hydroxylated bixbyite In2O3(111), with 3.4 bridging OH per nm², surface In atom (bonded to 5 O; 1.5 Å below the adsorbate-free surface's top heavy atom) beside the adsorbed product of the step O-H* + GaMe3 → O-GaMe2* + CH4, coverage 0.56 per nm²
functional: HSE06 ΔSCF on r²SCAN+rVV10 geometries
remark: its lab check passed, but had no case like this; its calibration, in a metal, may not carry over; the product may have lower forms
In 3d5/2 binding energy (referenced to the vacuum level of the adsorbate-free surface, calibrated to one measured line): 448.81 eV